Simulation summary

RhBi2 (P21/c), Bi and Rh on each other's sites, charge: 0 / r2SCAN / energy cost of swapping two nearby atoms 4.39 eV
β-silicon triboride, B–Si exchange defect, charge: 0 / r2SCAN / energy cost of swapping two nearby atoms 0.91 eV
La2Zn6Ge3 (P-62m), Ge and Zn on each other's sites, charge: 0 / r2SCAN / energy cost of swapping two nearby atoms 0.95 eV
cobalt triantimonide skutterudite, Co–Sb exchange defect, charge: 0 / r2SCAN / energy cost of swapping two nearby atoms 5.25 eV
CaPdF6 (R-3), Ca–Pd exchange defect, charge: 0 / r2SCAN / energy cost of swapping two nearby atoms 4.08 eV
CaCTeO5 (Pbca), Ca–Te exchange defect, charge: 0 / r2SCAN / energy cost of swapping two nearby atoms 2.06 eV
BaPd2As2 (P4/mmm), As and Pd on each other's sites, charge: 0 / r2SCAN / energy cost of swapping two nearby atoms 1.32 eV
GeSi3O8 (P3221), Ge–Si exchange defect, charge: 0 / r2SCAN / energy cost of swapping two nearby atoms 0.01 eV
Zn2AlO2N (Cmc21), Al and Zn on each other's sites, charge: 0 / r2SCAN / energy cost of swapping two nearby atoms 0.76 eV
KCr(SO4)2 (P-3), Cr and K on each other's sites, charge: 0 / r²SCAN+U (remark: ends as another defect, in which an exchanged atom lies far from the site that it was given) / energy cost of swapping two nearby atoms 5.20 eV
Nb3Zn3N (Fd-3m), Nb–Zn exchange defect, charge: 0 / r2SCAN / energy cost of swapping two nearby atoms 3.02 eV
ErNiC2 (Amm2), Er–Ni exchange defect, charge: 0 / r2SCAN (remark: ends as another defect, in which an exchanged atom lies far from the site that it was given) / energy cost of swapping two nearby atoms 6.34 eV
La3Ni4Ge4 (Immm), Ge–Ni exchange defect, charge: 0 / r2SCAN / energy cost of swapping two nearby atoms 0.75 eV
LiPr2(CN2)2F3 (C2/c), Li–Pr exchange defect, charge: 0 / r2SCAN / energy cost of swapping two nearby atoms 2.77 eV
RuNbO4 (I41md), Nb–Ru exchange defect, charge: 0 / r2SCAN / energy cost of swapping two nearby atoms -0.10 eV
RbYGeSe3 (P21/m), Ge and Y on each other's sites, charge: 0 / r²SCAN+rVV10 / energy cost of swapping two nearby atoms 1.80 eV
1T-zirconium ditelluride (P-3m1), Te–Zr exchange defect, charge: 0 / r²SCAN+rVV10 (remark: ends as another defect, in which an exchanged atom lies far from the site that it was given) / energy cost of swapping two nearby atoms 5.92 eV
willemite (zinc silicate), Si–Zn exchange defect, charge: 0 / r2SCAN / energy cost of swapping two nearby atoms 2.99 eV
Sc2Se2S (C2/m), S and Se on each other's sites, charge: 0 / r2SCAN / energy cost of swapping two nearby atoms 0.03 eV
LaTa3O9 (Pnma), La–Ta exchange defect, charge: 0 / r2SCAN / energy cost of swapping two nearby atoms 4.84 eV